Computed values

Task: estimate the HSE06-D3(BJ)//r²SCAN+rVV10 result for the reaction GeH4(g) + H* → GeH3* + H2(g) (exchange with a surface group; the molecule's Ge atom gives one of its own H atoms to the leaving group, and takes the surface's) at a surface Si atom that is rebonded to a step on Si(001)-(2×1):H with rebonded SB steps (4.73 nm² slab cell) (remark: not checked against measurements).
Answer: precursor-state adsorption energy before reaction (negative = bound) -0.29 eV, energy of the separated products relative to the separated reactants -0.40 eV, energy of the adsorbed products relative to the separated reactants, before desorption -0.40 eV and energy required to desorb the gaseous product 0.00 eV

Q: What does rev-vdW-DF2//r²SCAN+rVV10 give for the reaction O-Sn(NMe2)3* + O3 → O-Sn(NMe2)2(NMeCH2-OOOH)* (oxidant's insertion; following O-H* + Sn(NMe2)4 → O-Sn(NMe2)3* + HNMe2; the grafted Sn is bonded to one O of the surface) on silanol-terminated SiO2(101) in the α-cristobalite structure, α_OH = 4.9 OH/nm² (single silanols only) (1.63 nm² slab cell) (remark: not checked against measurements; an electron probably moves on adsorption; the surface has already gained unpaired spins)?
A: The precursor-state adsorption energy before reaction (negative = bound) is -0.91 eV.

Task: estimate the r²SCAN+rVV10 result for the reaction SiH2(g) + Cl* → SiH2Cl* (insertion in a surface bond) at a surface Ge atom next to Si on Cl-covered Si(001)-2×1 (2.36 nm² slab cell) (remark: not checked against measurements; a structure isn't fully relaxed).
Answer: precursor-state adsorption energy before reaction (negative = bound) -1.92 eV and reaction energy relative to the separated reactants -3.29 eV